Simulation summary

cubic PbTiO₃ (Fd3̄m) was studied in PBE, where its net spin moment equals 0.0 μ_B/atom.
Within r2SCAN+rVV10, rhombohedral NiZrF₆ (R3̄) is found to have a volume per atom of 13 Å^3/atom.